Calculated properties

Calculations on Cu substituting for V in scheelite-type ScVO4 [I41/a] (1 in 10) with WC yield a net magnetic moment of the simulation cell (spin only) of 2 μB and a largest local magnetic moment (spin contribution) of 0.344 μB.